DFT results

Calculations on diffusion of the Cl(Te)-V(Te) complex in CdTe (space group F-43m, No. 216) (zinc-blende, charge state +3) with DFT-r2SCAN (remark: The guest and the vacancy have formal charges of one sign, so they may repel, and be kept together only by the definition; The lowest form's or the saddle's largest moves, in the smaller cell and then in HSE06, add up to over 0.8 Å, so HSE06's value is less sure) yield a migration barrier (in all three dimensions) of 1.09 eV and a top of the highest hop in which the guest moves of 0.51 eV.
With RPA+ on r2SCAN's orbitals, we obtain for K(i) diffusion in BAs (zinc-blende, charge state +1) (remark: r2SCAN's gap at that k-point is only 0.41 eV in one structure, and the RPA is unsure at small gaps; this method missed its lab check) a migration barrier (in all three dimensions) of 1.26 eV.